Simulation summary

CsCl-structured RuAl(110) on both sides of 3.2 O atoms per square nanometre, written bottom/top, parallel close-packed rows by PBEsol (remark: the same calculation in r2SCAN missed its lab check; an idealized interface) → work of separation at the weakest cut 3.90 J/m2